DFT results

Compound	Space group	System	Functional	Remark	Result
diamond cubic Si	-	Li interstitial defect neighboring a Pt substitutional (Li_i–Pt_Si), charge 0, spin 1/2, about C1 symmetry, nucleus: Si with 4 Si at 2.35 to 2.36 Å, 5.96 Å from the atom with the most spin, mean of 2 alike	PBEsol on HSE06 geometries	the ground state is unsure	spin-up minus spin-down electron count in the atom's Voronoi cell 0.030 electrons
m-HfO2	-	Zr-for-Hf substitution neighboring a La-for-Hf substitution (ZrHf–LaHf), charge 0, spin 1/2, about C1 symmetry, nucleus: La with 7 O at 2.24 to 2.44 Å, part of the defect, 2.36 Å from the atom with the most spin	DD-PBE0 on HSE06 geometries	-	spin-up minus spin-down electron count in the atom's Voronoi cell 0.024 electrons
4H-SiC	No. 186	Ti-for-Si substitution neighboring a Cl-for-C substitution (TiSi–ClC), 4H polytype, charge -1, spin 1, on the quasi-cubic site of C and the quasi-cubic site of Si, about Cs symmetry, nucleus: Ti with 4 C at 2.05 to 2.47 Å and 1 Cl at 2.37 Å, part of the defect and with the most spin	HSE06	-	spin-up minus spin-down electron count in the atom's Voronoi cell 1.296 electrons; s-orbital spin population in the atom's PAW sphere 0.010 electrons; p-orbital spin population in the atom's PAW sphere 0.009 electrons; d-projected spin magnetization within the atom's PAW sphere 1.167 electrons